DFT results

double perovskite Sr$_2$CaMoO$_6$, point defect La$_{\mathrm{Sr}}$, at the defect's most favorable μ limit by r2SCAN with HSE06 band edges (remark: further charges may be stable; Its formation energy is below zero at every Fermi level, so either the crystal takes up this defect in bulk, or a competing phase that would limit it isn't listed) → formation energy at the VBM for charge state +1 -3.37 eV, formation energy at the VBM for charge state 0 -0.27 eV
monoclinic TmMoO$_4$F in C2/m, point defect V$_{\mathrm{O}}$, Wyckoff site 8j, x = 0.21, y = 0.31, z = 0.16, optimal growth conditions for forming the defect by r2SCAN with HSE06 band edges (remark: further charges may be stable) → formation energy at the VBM for charge state +2 -5.09 eV, formation energy at the VBM for charge state +1 -1.73 eV, formation energy at the VBM for charge state 0 3.00 eV, formation energy at the VBM for charge state -1 8.04 eV
trigonal SrMg$_2$As$_2$ in P$\bar{3}$m1, point defect La$_{\mathrm{Sr}}$, at the defect's most favorable μ limit by r2SCAN+rVV10 with HSE06 band edges (remark: further charges may be stable) → formation energy at the VBM for charge state +1 -1.46 eV, formation energy at the VBM for charge state 0 0.46 eV
tetragonal Ag$_2$BeGeS$_4$ in I$\bar{4}$, point defect V$_{\mathrm{Be}}$, at the defect's most favorable μ limit by r2SCAN with HSE06 band edges (remark: further charges may be stable) → formation energy at the VBM for charge state +2 1.10 eV, formation energy at the VBM for charge state +1 1.18 eV, formation energy at the VBM for charge state 0 1.66 eV, formation energy at the VBM for charge state -2 3.21 eV
tetragonal MgP$_2$ in P4$_3$2$_1$2, point defect Se$_{\mathrm{P}}$, 8b position, fractional coordinates 0.02, 0.02, 0.63, optimal growth conditions for forming the defect by r2SCAN with HSE06 band edges → formation energy at the VBM for charge state +1 0.72 eV, formation energy at the VBM for charge state 0 2.17 eV, formation energy at the VBM for charge state -1 3.68 eV
o-diphosphorus pentoxide, point defect S$_{\mathrm{O}}$, 16b position, fractional coordinates 0.08, 0.31, 0.02, optimal growth conditions for forming the defect by r2SCAN with HSE06 band edges (remark: further charges may be stable) → formation energy at the VBM for charge state +2 -2.57 eV, formation energy at the VBM for charge state +1 -1.34 eV, formation energy at the VBM for charge state 0 0.53 eV
tetragonal Ag$_2$InGaTe$_4$ in I$\bar{4}$, point defect V$_{\mathrm{In}}$, at the defect's most favorable μ limit by r2SCAN+rVV10 with HSE06 band edges (remark: further charges may be stable) → formation energy at the VBM for charge state 0 2.03 eV, formation energy at the VBM for charge state -1 2.21 eV, formation energy at the VBM for charge state -2 2.69 eV, formation energy at the VBM for charge state -3 3.33 eV
Tm3B5O12 in Pmna, B vacancy, site 8i at 0.2 0.47 0.15, in the growth that favours it most by r2SCAN with HSE06 band edges → formation energy at the VBM for charge state +3 3.38 eV, formation energy at the VBM for charge state +2 3.29 eV, formation energy at the VBM for charge state +1 3.78 eV, formation energy at the VBM for charge state 0 5.40 eV, formation energy at the VBM for charge state -1 6.75 eV, formation energy at the VBM for charge state -2 8.82 eV